Calculations on ordered VTa₀.₅Nb₀.₅O₄ (space group Pm, No. 6) with AM05+U yield a mean density of states in a window of roughly ±0.4 eV centred on EF of 0.246 states/eV per atom, a spin polarization around the Fermi energy of 60.23 % and a maximum atom-resolved spin moment of 1.818 Bohr magnetons.
With DFT (PBEsol), we obtain for a neutral Ge interstitial in SnSiGe2 (space group Pmn21) (32-atom cell) a mean density of states in a window of roughly ±0.4 eV centred on EF of 0.234 states/eV per atom.
With WC, we obtain for a neutral nitrogen antisite on the carbon site (N_C) in Ti₃CN₂ (space group Immm, No. 71) (cell size N_atoms = 30) a mean density of states in a window of roughly ±0.4 eV centred on EF of 0.346 states/eV per atom.
With DFT (PBEsol), we obtain for a boron atom occupying a nitrogen lattice site (B_N) in Zr₂CN (space group Pmmm, No. 47) (biaxially strained by +3% in the (100) plane ({110} in cubic notation), substituted fraction 1/8) a mean density of states in a window of roughly ±0.4 eV centred on EF of 0.234 states/eV per atom.
With r2SCAN meta-GGA, we obtain for a neutral Zr vacancy (site 2 of 2) in Zr3Ta2C5 (space group C2/m) (30-atom cell) a mean density of states in a window of roughly ±0.4 eV centred on EF of 0.180 states/eV per atom.
Calculations on Nb₇MoN₈ (space group Pmm2, No. 25) with r2SCAN meta-GGA yield a mean density of states in a window of roughly ±0.4 eV centred on EF of 0.180 states/eV per atom.
Calculations on a neutral titanium monovacancy (V_Ti) (site 1 of 2) in Ti₄ZnSiC₂ (space group P-6m2, No. 187) (cell size N_atoms = 32) with DFT (PBE) yield a mean density of states in a window of roughly ±0.4 eV centred on EF of 0.578 states/eV per atom.
With DFT (PBE), we obtain for Zr₂VRe₃ (space group P6₃/mmc, No. 194) a mean density of states in a window of roughly ±0.4 eV centred on EF of 0.833 states/eV per atom.